Relaxed structures from a DFT study of a neutral Al atom on Si's site in clean Si(001)-2×1, strained by +3.0% in its plane

They can include metastable forms and reference structures, such as a clean host or a free molecule. Learned potentials proposed many of the starting structures, and made any amorphous part.

A slab (AlH32Si223, net moment 3 μB), relaxed in r2SCAN+rVV10 with the first 64 atoms held:
256
Lattice="15.836 0 0 0 15.836 0 0 0 30" pbc="T T F"
H 1.154 1.98 6
H 2.805 1.98 6
H 5.113 1.98 6
H 6.764 1.98 6
H 9.072 1.98 6
H 10.723 1.98 6
H 13.031 1.98 6
H 14.682 1.98 6
H 1.154 5.939 6
H 2.805 5.939 6
H 5.113 5.939 6
H 6.764 5.939 6
H 9.072 5.939 6
H 10.723 5.939 6
H 13.031 5.939 6
H 14.682 5.939 6
H 1.154 9.898 6
H 2.805 9.898 6
H 5.113 9.898 6
H 6.764 9.898 6
H 9.072 9.898 6
H 10.723 9.898 6
H 13.031 9.898 6
H 14.682 9.898 6
H 1.154 13.857 6
H 2.805 13.857 6
H 5.113 13.857 6
H 6.764 13.857 6
H 9.072 13.857 6
H 10.723 13.857 6
H 13.031 13.857 6
H 14.682 13.857 6
Si 0 1.98 6.942
Si 3.959 1.98 6.942
Si 7.918 1.98 6.942
Si 11.877 1.98 6.942
Si 0 5.939 6.942
Si 3.959 5.939 6.942
Si 7.918 5.939 6.942
Si 11.877 5.939 6.942
Si 0 9.898 6.942
Si 3.959 9.898 6.942
Si 7.918 9.898 6.942
Si 11.877 9.898 6.942
Si 0 13.857 6.942
Si 3.959 13.857 6.942
Si 7.918 13.857 6.942
Si 11.877 13.857 6.942
Si 0 0 8.273
Si 3.959 0 8.273
Si 7.918 0 8.273
Si 11.877 0 8.273
Si 0 3.959 8.273
Si 3.959 3.959 8.273
Si 7.918 3.959 8.273
Si 11.877 3.959 8.273
Si 0 7.918 8.273
Si 3.959 7.918 8.273
Si 7.918 7.918 8.273
Si 11.877 7.918 8.273
Si 0 11.877 8.273
Si 3.959 11.877 8.273
Si 7.918 11.877 8.273
Si 11.877 11.877 8.273
Si 1.98 0 9.598
Si 5.939 0 9.604
Si 9.897 0 9.597
Si 13.857 0 9.6
Si 1.979 3.959 9.598
Si 5.938 3.959 9.605
Si 9.897 3.959 9.598
Si 13.856 3.959 9.604
Si 1.98 7.918 9.598
Si 5.939 7.918 9.605
Si 9.898 7.918 9.598
Si 13.857 7.918 9.604
Si 1.979 11.877 9.598
Si 5.938 11.877 9.605
Si 9.897 11.877 9.598
Si 13.856 11.877 9.604
Si 1.98 1.979 10.923
Si 5.938 1.979 10.935
Si 9.897 1.978 10.923
Si 13.857 1.976 10.93
Si 1.98 5.938 10.924
Si 5.939 5.939 10.936
Si 9.897 5.938 10.923
Si 13.856 5.939 10.934
Si 1.98 9.898 10.924
Si 5.939 9.897 10.936
Si 9.897 9.898 10.923
Si 13.856 9.898 10.934
Si 1.98 13.857 10.924
Si 5.939 13.857 10.935
Si 9.897 13.858 10.923
Si 13.857 13.86 10.93
Si 0.005 1.976 12.253
Si 3.953 1.98 12.258
Si 7.924 1.979 12.258
Si 11.872 1.976 12.253
Si 0.006 5.938 12.257
Si 3.952 5.939 12.259
Si 7.925 5.939 12.259
Si 11.87 5.938 12.256
Si 0.006 9.898 12.257
Si 3.952 9.897 12.259
Si 7.925 9.896 12.259
Si 11.87 9.898 12.256
Si 0.005 13.859 12.253
Si 3.953 13.857 12.258
Si 7.924 13.856 12.258
Si 11.872 13.86 12.253
Si 0.009 0 13.586
Si 3.948 0 13.587
Si 7.923 0 13.588
Si 11.866 0 13.586
Si 0.008 3.954 13.58
Si 3.953 3.959 13.587
Si 7.93 3.958 13.586
Si 11.872 3.954 13.579
Si 0.008 7.918 13.586
Si 3.947 7.918 13.589
Si 7.925 7.918 13.589
Si 11.863 7.918 13.584
Si 0.008 11.881 13.58
Si 3.953 11.878 13.587
Si 7.93 11.877 13.586
Si 11.872 11.883 13.579
Si 1.978 0 14.94
Si 5.934 0 14.897
Si 9.894 0 14.937
Si 13.855 0 14.892
Si 1.976 3.954 14.927
Si 5.943 3.964 14.895
Si 9.907 3.953 14.928
Si 13.858 3.959 14.889
Si 1.976 7.918 14.939
Si 5.935 7.918 14.896
Si 9.895 7.918 14.939
Si 13.852 7.918 14.888
Si 1.976 11.881 14.927
Si 5.943 11.871 14.895
Si 9.907 11.883 14.928
Si 13.858 11.877 14.889
Si 5.938 1.983 16.213
Si 13.858 1.981 16.21
Si 5.938 5.941 16.219
Si 13.855 5.94 16.208
Si 5.938 9.895 16.219
Si 13.855 9.897 16.208
Si 5.938 13.852 16.212
Si 13.858 13.856 16.21
Si 1.983 1.982 16.275
Si 9.895 1.979 16.275
Si 1.975 5.926 16.265
Si 9.901 5.926 16.265
Si 1.975 9.91 16.265
Si 9.901 9.91 16.265
Si 1.983 13.854 16.275
Si 9.895 13.857 16.275
Si 3.996 1.988 17.578
Si 7.882 1.982 17.576
Si 11.911 1.979 17.569
Si 15.804 1.985 17.57
Si 3.977 5.944 17.563
Si 7.899 5.944 17.562
Si 11.911 5.941 17.569
Si 15.799 5.941 17.566
Si 3.978 9.891 17.563
Si 7.9 9.892 17.563
Si 11.911 9.895 17.569
Si 15.799 9.895 17.567
Si 3.996 13.847 17.577
Si 7.881 13.854 17.575
Si 11.911 13.857 17.569
Si 15.805 13.852 17.57
Si 4.024 0 18.892
Si 7.879 0 18.907
Si 11.94 0 18.899
Si 15.813 0 18.887
Si 3.993 3.971 18.909
Si 7.848 3.964 18.898
Si 11.909 3.96 18.895
Si 15.777 3.967 18.9
Si 3.98 7.918 18.876
Si 7.926 7.918 18.882
Si 11.951 7.918 18.91
Si 15.798 7.918 18.9
Si 3.993 11.864 18.908
Si 7.848 11.872 18.898
Si 11.909 11.877 18.895
Si 15.777 11.869 18.9
Si 2.006 0 20.11
Si 9.916 0 20.127
Si 1.959 3.965 20.134
Si 9.875 3.963 20.111
Si 1.988 7.918 20.107
Si 9.928 7.918 20.116
Si 1.96 11.87 20.134
Si 9.875 11.874 20.111
Si 5.949 0 20.345
Si 13.888 0 20.317
Si 13.836 3.954 20.329
Si 13.883 7.918 20.327
Si 13.836 11.882 20.329
Si 5.921 3.937 20.355
Al 5.956 7.918 20.358
Si 5.921 11.899 20.354
Si 1.977 1.975 21.402
Si 9.907 1.994 21.411
Si 9.893 5.932 21.419
Si 1.973 5.959 21.425
Si 1.973 9.876 21.425
Si 9.893 9.904 21.419
Si 9.907 13.842 21.412
Si 1.977 13.861 21.402
Si 5.9 1.966 21.715
Si 13.888 1.968 21.695
Si 5.934 5.872 21.749
Si 13.873 5.937 21.696
Si 13.873 9.899 21.695
Si 5.934 9.964 21.748
Si 5.9 13.87 21.715
Si 13.887 13.868 21.695
Si 3.809 1.875 22.937
Si 11.8 1.887 22.891
Si 8.009 2.018 22.9
Si 0.126 2.06 22.914
Si 0.106 5.832 22.918
Si 3.861 5.909 22.935
Si 8.007 5.865 22.934
Si 11.789 6.009 22.897
Si 11.789 9.826 22.896
Si 3.861 9.926 22.934
Si 0.107 10.004 22.918
Si 8.008 9.971 22.934
Si 0.126 13.776 22.915
Si 8.009 13.818 22.9
Si 11.801 13.949 22.891
Si 3.809 13.962 22.937
Si 1.004 0 23.617
Si 8.954 0 23.604
Si 8.909 7.918 23.619
Si 2.894 3.913 23.66
Si 11.038 3.941 23.673
Si 0.798 7.918 23.701
Si 2.894 11.923 23.66
Si 11.038 11.894 23.674
Si 8.767 3.938 24.04
Si 3.129 7.918 23.955
Si 8.767 11.898 24.04
Si 11.181 0 24.198
Si 11.146 7.918 24.153
Si 3.224 0 24.304
Si 0.662 3.94 24.293
Si 0.662 11.895 24.293

A slab (AlH32Si223, net moment 3 μB), relaxed in r2SCAN+rVV10 with the first 64 atoms held:
256
Lattice="15.836 0 0 0 15.836 0 0 0 30" pbc="T T F"
H 1.154 1.98 6
H 2.805 1.98 6
H 5.113 1.98 6
H 6.764 1.98 6
H 9.072 1.98 6
H 10.723 1.98 6
H 13.031 1.98 6
H 14.682 1.98 6
H 1.154 5.939 6
H 2.805 5.939 6
H 5.113 5.939 6
H 6.764 5.939 6
H 9.072 5.939 6
H 10.723 5.939 6
H 13.031 5.939 6
H 14.682 5.939 6
H 1.154 9.898 6
H 2.805 9.898 6
H 5.113 9.898 6
H 6.764 9.898 6
H 9.072 9.898 6
H 10.723 9.898 6
H 13.031 9.898 6
H 14.682 9.898 6
H 1.154 13.857 6
H 2.805 13.857 6
H 5.113 13.857 6
H 6.764 13.857 6
H 9.072 13.857 6
H 10.723 13.857 6
H 13.031 13.857 6
H 14.682 13.857 6
Si 0 1.98 6.942
Si 3.959 1.98 6.942
Si 7.918 1.98 6.942
Si 11.877 1.98 6.942
Si 0 5.939 6.942
Si 3.959 5.939 6.942
Si 7.918 5.939 6.942
Si 11.877 5.939 6.942
Si 0 9.898 6.942
Si 3.959 9.898 6.942
Si 7.918 9.898 6.942
Si 11.877 9.898 6.942
Si 0 13.857 6.942
Si 3.959 13.857 6.942
Si 7.918 13.857 6.942
Si 11.877 13.857 6.942
Si 0 0 8.273
Si 3.959 0 8.273
Si 7.918 0 8.273
Si 11.877 0 8.273
Si 0 3.959 8.273
Si 3.959 3.959 8.273
Si 7.918 3.959 8.273
Si 11.877 3.959 8.273
Si 0 7.918 8.273
Si 3.959 7.918 8.273
Si 7.918 7.918 8.273
Si 11.877 7.918 8.273
Si 0 11.877 8.273
Si 3.959 11.877 8.273
Si 7.918 11.877 8.273
Si 11.877 11.877 8.273
Si 1.98 0 9.597
Si 5.938 0 9.604
Si 9.897 0 9.598
Si 13.856 0 9.6
Si 1.98 3.959 9.598
Si 5.939 3.959 9.605
Si 9.898 3.959 9.598
Si 13.857 3.959 9.604
Si 1.979 7.918 9.598
Si 5.938 7.918 9.605
Si 9.897 7.918 9.598
Si 13.856 7.918 9.604
Si 1.98 11.877 9.598
Si 5.939 11.877 9.605
Si 9.898 11.877 9.598
Si 13.857 11.877 9.604
Si 1.98 1.978 10.923
Si 5.938 1.979 10.935
Si 9.897 1.979 10.923
Si 13.856 1.976 10.93
Si 1.98 5.938 10.923
Si 5.938 5.939 10.936
Si 9.897 5.938 10.924
Si 13.857 5.939 10.934
Si 1.98 9.898 10.923
Si 5.938 9.897 10.936
Si 9.897 9.898 10.924
Si 13.857 9.897 10.934
Si 1.98 13.858 10.923
Si 5.939 13.857 10.935
Si 9.897 13.857 10.923
Si 13.856 13.86 10.93
Si 0.005 1.976 12.253
Si 3.953 1.98 12.258
Si 7.924 1.979 12.258
Si 11.872 1.977 12.253
Si 0.007 5.938 12.256
Si 3.952 5.94 12.259
Si 7.925 5.939 12.259
Si 11.871 5.938 12.257
Si 0.007 9.898 12.256
Si 3.952 9.897 12.259
Si 7.925 9.897 12.259
Si 11.871 9.898 12.257
Si 0.005 13.86 12.253
Si 3.953 13.857 12.258
Si 7.924 13.856 12.258
Si 11.872 13.86 12.253
Si 0.011 0 13.586
Si 3.954 0 13.588
Si 7.929 0 13.587
Si 11.868 0 13.586
Si 0.005 3.953 13.579
Si 3.947 3.959 13.586
Si 7.924 3.958 13.587
Si 11.869 3.955 13.579
Si 0.014 7.918 13.584
Si 3.952 7.918 13.589
Si 7.93 7.918 13.589
Si 11.868 7.918 13.586
Si 0.005 11.882 13.579
Si 3.947 11.878 13.586
Si 7.924 11.877 13.587
Si 11.869 11.882 13.58
Si 1.983 0 14.937
Si 5.943 0 14.897
Si 9.898 0 14.94
Si 13.857 0 14.892
Si 1.97 3.953 14.928
Si 5.934 3.965 14.895
Si 9.901 3.954 14.927
Si 13.855 3.959 14.889
Si 1.982 7.918 14.939
Si 5.942 7.918 14.896
Si 9.901 7.918 14.939
Si 13.861 7.918 14.889
Si 1.97 11.883 14.928
Si 5.934 11.872 14.895
Si 9.901 11.882 14.927
Si 13.855 11.877 14.889
Si 5.939 1.984 16.212
Si 13.855 1.981 16.21
Si 5.939 5.941 16.219
Si 13.858 5.939 16.208
Si 5.939 9.895 16.218
Si 13.858 9.897 16.208
Si 5.939 13.853 16.213
Si 13.855 13.855 16.21
Si 1.982 1.979 16.275
Si 9.894 1.982 16.275
Si 1.976 5.926 16.265
Si 9.902 5.926 16.265
Si 1.976 9.91 16.265
Si 9.902 9.91 16.265
Si 1.982 13.857 16.275
Si 9.894 13.854 16.275
Si 3.995 1.982 17.575
Si 7.881 1.989 17.578
Si 11.908 1.984 17.57
Si 15.802 1.979 17.568
Si 3.977 5.944 17.562
Si 7.899 5.944 17.563
Si 11.914 5.94 17.567
Si 15.802 5.941 17.569
Si 3.978 9.892 17.562
Si 7.9 9.892 17.563
Si 11.914 9.895 17.566
Si 15.802 9.895 17.569
Si 7.881 13.848 17.578
Si 3.995 13.854 17.576
Si 11.908 13.851 17.57
Si 15.802 13.857 17.568
Si 3.997 0 18.907
Si 7.853 0 18.892
Si 11.901 0 18.887
Si 15.774 0 18.898
Si 4.028 3.964 18.898
Si 7.884 3.972 18.909
Si 11.935 3.966 18.902
Si 15.804 3.959 18.895
Si 3.951 7.918 18.881
Si 7.896 7.918 18.875
Si 11.916 7.918 18.9
Si 15.763 7.918 18.91
Si 4.028 11.872 18.898
Si 7.884 11.864 18.909
Si 11.935 11.869 18.901
Si 15.804 11.876 18.895
Si 1.961 0 20.127
Si 9.872 0 20.109
Si 2.002 3.962 20.111
Si 9.916 3.966 20.136
Si 1.949 7.918 20.115
Si 9.889 7.918 20.104
Si 2.002 11.873 20.111
Si 9.916 11.87 20.136
Si 5.927 0 20.344
Si 13.826 0 20.316
Si 13.878 3.954 20.329
Si 13.83 7.918 20.326
Si 13.878 11.882 20.329
Si 5.955 3.938 20.355
Al 5.92 7.918 20.357
Si 5.955 11.899 20.355
Si 1.97 1.994 21.412
Si 9.9 1.974 21.403
Si 1.984 5.932 21.419
Si 9.903 5.962 21.425
Si 1.984 9.904 21.419
Si 9.904 9.875 21.425
Si 1.97 13.842 21.411
Si 9.9 13.862 21.403
Si 5.975 1.966 21.714
Si 13.828 1.967 21.694
Si 5.941 5.872 21.749
Si 13.841 5.937 21.696
Si 13.841 9.898 21.695
Si 5.941 9.964 21.749
Si 5.975 13.871 21.714
Si 13.828 13.868 21.694
Si 0.077 1.887 22.892
Si 8.066 1.875 22.935
Si 3.867 2.018 22.901
Si 11.754 2.059 22.912
Si 11.771 5.837 22.916
Si 3.868 5.865 22.935
Si 8.015 5.911 22.934
Si 0.09 6.01 22.897
Si 0.089 9.826 22.897
Si 8.014 9.925 22.935
Si 3.869 9.97 22.935
Si 11.771 9.999 22.916
Si 3.867 13.818 22.901
Si 11.753 13.778 22.912
Si 0.078 13.949 22.892
Si 8.066 13.961 22.935
Si 2.923 0 23.604
Si 10.876 0 23.617
Si 2.965 7.918 23.619
Si 0.839 3.942 23.675
Si 8.983 3.914 23.654
Si 11.087 7.918 23.722
Si 0.84 11.894 23.673
Si 8.981 11.922 23.656
Si 3.109 3.938 24.043
Si 8.749 7.918 23.957
Si 3.11 11.898 24.043
Si 0.696 0 24.199
Si 0.729 7.918 24.157
Si 8.654 0 24.297
Si 11.213 3.942 24.28
Si 11.213 11.895 24.279

A slab (AlH32Si223, net moment 1 μB), relaxed in r2SCAN+rVV10 with the first 64 atoms held:
256
Lattice="15.836 0 0 0 15.836 0 0 0 30" pbc="T T F"
H 1.154 1.98 6
H 2.805 1.98 6
H 5.113 1.98 6
H 6.764 1.98 6
H 9.072 1.98 6
H 10.723 1.98 6
H 13.031 1.98 6
H 14.682 1.98 6
H 1.154 5.939 6
H 2.805 5.939 6
H 5.113 5.939 6
H 6.764 5.939 6
H 9.072 5.939 6
H 10.723 5.939 6
H 13.031 5.939 6
H 14.682 5.939 6
H 1.154 9.898 6
H 2.805 9.898 6
H 5.113 9.898 6
H 6.764 9.898 6
H 9.072 9.898 6
H 10.723 9.898 6
H 13.031 9.898 6
H 14.682 9.898 6
H 1.154 13.857 6
H 2.805 13.857 6
H 5.113 13.857 6
H 6.764 13.857 6
H 9.072 13.857 6
H 10.723 13.857 6
H 13.031 13.857 6
H 14.682 13.857 6
Si 0 1.98 6.942
Si 3.959 1.98 6.942
Si 7.918 1.98 6.942
Si 11.877 1.98 6.942
Si 0 5.939 6.942
Si 3.959 5.939 6.942
Si 7.918 5.939 6.942
Si 11.877 5.939 6.942
Si 0 9.898 6.942
Si 3.959 9.898 6.942
Si 7.918 9.898 6.942
Si 11.877 9.898 6.942
Si 0 13.857 6.942
Si 3.959 13.857 6.942
Si 7.918 13.857 6.942
Si 11.877 13.857 6.942
Si 0 0 8.273
Si 3.959 0 8.273
Si 7.918 0 8.273
Si 11.877 0 8.273
Si 0 3.959 8.273
Si 3.959 3.959 8.273
Si 7.918 3.959 8.273
Si 11.877 3.959 8.273
Si 0 7.918 8.273
Si 3.959 7.918 8.273
Si 7.918 7.918 8.273
Si 11.877 7.918 8.273
Si 0 11.877 8.273
Si 3.959 11.877 8.273
Si 7.918 11.877 8.273
Si 11.877 11.877 8.273
Si 1.978 0 9.601
Si 5.94 0 9.606
Si 9.898 0 9.599
Si 13.856 0 9.606
Si 1.979 3.962 9.597
Si 5.939 3.961 9.604
Si 9.898 3.961 9.597
Si 13.856 3.961 9.604
Si 1.979 7.918 9.595
Si 5.94 7.918 9.603
Si 9.898 7.918 9.596
Si 13.856 7.918 9.603
Si 1.979 11.874 9.596
Si 5.939 11.875 9.604
Si 9.897 11.875 9.597
Si 13.856 11.875 9.604
Si 1.978 1.985 10.923
Si 5.942 1.982 10.935
Si 9.899 1.982 10.922
Si 13.854 1.982 10.935
Si 1.978 5.942 10.921
Si 5.941 5.941 10.934
Si 9.898 5.941 10.922
Si 13.854 5.941 10.935
Si 1.979 9.894 10.922
Si 5.941 9.896 10.935
Si 9.898 9.896 10.922
Si 13.855 9.896 10.935
Si 1.978 13.851 10.923
Si 5.942 13.853 10.935
Si 9.899 13.853 10.922
Si 13.854 13.853 10.935
Si 0.003 1.988 12.257
Si 3.953 1.985 12.252
Si 7.93 1.985 12.259
Si 11.868 1.985 12.259
Si 0.005 5.944 12.255
Si 3.952 5.944 12.252
Si 7.928 5.943 12.258
Si 11.868 5.944 12.258
Si 0.005 9.892 12.256
Si 3.953 9.894 12.252
Si 7.929 9.893 12.259
Si 11.868 9.894 12.259
Si 0.003 13.847 12.258
Si 7.93 13.85 12.26
Si 11.868 13.85 12.26
Si 3.953 13.851 12.253
Si 0.012 -0.001 13.57
Si 3.948 0 13.571
Si 7.931 -0.001 13.578
Si 11.865 -0.001 13.578
Si 0.003 3.972 13.588
Si 3.952 3.967 13.577
Si 7.935 3.967 13.589
Si 11.865 3.968 13.589
Si 0.003 7.918 13.591
Si 3.952 7.919 13.586
Si 7.931 7.918 13.594
Si 11.861 7.919 13.593
Si 0.003 11.864 13.59
Si 3.953 11.869 13.58
Si 7.937 11.868 13.591
Si 11.866 11.869 13.593
Si 1.98 0 14.921
Si 5.936 0 14.872
Si 9.898 -0.001 14.933
Si 13.861 -0.001 14.869
Si 1.981 3.964 14.924
Si 5.941 3.974 14.883
Si 9.902 3.976 14.95
Si 13.848 3.982 14.901
Si 1.979 7.919 14.932
Si 5.94 7.918 14.896
Si 13.848 7.919 14.901
Si 1.982 11.872 14.927
Si 5.944 11.862 14.886
Si 13.85 11.854 14.906
Si 9.897 7.918 14.955
Si 9.904 11.859 14.954
Si 5.932 1.986 16.178
Si 13.867 1.98 16.179
Si 5.95 5.944 16.221
Si 13.828 5.961 16.243
Si 5.952 9.891 16.223
Si 13.832 9.875 16.248
Si 5.934 13.851 16.179
Si 13.872 13.856 16.184
Si 1.981 1.981 16.254
Si 9.902 1.985 16.265
Si 1.978 5.938 16.266
Si 9.898 5.952 16.312
Si 1.981 9.898 16.269
Si 9.9 9.882 16.316
Si 1.984 13.855 16.257
Si 9.904 13.852 16.269
Si 3.995 1.98 17.544
Si 7.869 1.99 17.534
Si 11.935 1.983 17.537
Si 15.804 1.981 17.544
Si 7.87 13.848 17.538
Si 3.999 13.855 17.546
Si 11.938 13.855 17.541
Si 3.993 5.937 17.561
Si 15.799 5.942 17.56
Si 7.884 5.97 17.606
Si 11.891 5.987 17.648
Si 3.997 9.899 17.563
Si 7.885 9.865 17.611
Si 15.804 9.894 17.568
Si 15.81 13.858 17.552
Si 11.894 9.844 17.652
Si 7.855 0.003 18.836
Si 4.019 0 18.865
Si 11.967 0.004 18.854
Si 15.814 0.005 18.871
Si 3.991 3.952 18.881
Si 7.847 3.959 18.881
Si 11.949 3.952 18.88
Si 15.773 3.956 18.871
Si 3.995 7.918 18.883
Si 15.82 7.915 18.891
Si 3.997 11.884 18.882
Si 7.846 11.877 18.886
Si 11.951 11.882 18.879
Si 15.791 11.881 18.882
Si 7.881 7.914 19.002
Si 11.899 7.912 19.111
Si 9.903 0.002 19.99
Si 9.901 3.773 20.025
Si 9.904 12.062 20.025
Si 2.007 0.013 20.092
Si 1.954 3.952 20.089
Si 1.997 7.907 20.112
Si 1.973 11.886 20.11
Si 5.949 0.005 20.293
Si 13.896 0.012 20.305
Si 5.916 3.936 20.321
Si 13.863 3.943 20.33
Si 5.908 7.913 20.308
Si 13.934 7.906 20.348
Si 5.917 11.9 20.329
Si 13.87 11.892 20.326
Al 9.819 7.909 20.565
Si 9.929 1.863 21.32
Si 9.93 13.975 21.316
Si 1.98 1.983 21.387
Si 1.982 5.925 21.385
Si 2.009 9.902 21.392
Si 2.008 13.867 21.391
Si 5.936 1.96 21.691
Si 13.872 1.97 21.702
Si 5.891 5.923 21.667
Si 13.93 5.918 21.708
Si 5.9 9.901 21.666
Si 13.908 9.903 21.686
Si 5.944 13.889 21.69
Si 13.851 13.879 21.679
Si 9.957 5.236 21.796
Si 9.957 10.601 21.797
Si 11.748 1.821 22.837
Si 8.073 1.898 22.815
Si 8.078 13.942 22.814
Si 11.743 14.022 22.836
Si 3.841 1.885 22.901
Si 0.131 2.091 22.918
Si 0.164 5.798 22.936
Si 7.935 5.945 22.942
Si 3.827 6.006 22.905
Si 3.842 9.8 22.908
Si 0.145 9.916 22.887
Si 7.94 9.891 22.943
Si 0.115 13.86 22.868
Si 3.855 13.981 22.9
Si 11.895 6.074 22.986
Si 9.213 7.917 22.989
Si 11.888 9.754 22.986
Si 1.044 0.052 23.613
Si 2.946 3.94 23.606
Si 1.053 7.861 23.606
Si 11.135 11.867 23.648
Si 8.811 3.964 23.717
Si 11.132 3.97 23.654
Si 3.168 11.894 23.724
Si 8.813 11.875 23.717
Si 0.886 11.897 23.922
Si 8.906 0.002 23.963
Si 3.27 7.9 24.248
Si 3.266 0.017 24.269
Si 0.729 3.937 24.327
Si 11.175 7.913 24.324
Si 11.274 0.003 24.362
